spin-polarised G0W0@r2SCAN run on Co3O2F4 [P21/c], start: r²SCAN finished: energy separation from the CBM up to the lowest empty d state in one-shot GW on r2SCAN = 0.00 eV
spin-polarised G0W0@r2SCAN run on strontium vanadium oxide (SrV2O5) [Pmmn], start: r²SCAN finished: energy separation from the CBM up to the lowest empty d state in one-shot GW on r2SCAN = 0.00 eV